DFT results

YAgSi in P$\bar{6}$2m, DFT-r2SCAN optimised crystal structure
functional: r2SCAN + SOC
mean Fermi velocity v$_F$: 3.41 ×10⁵ m/s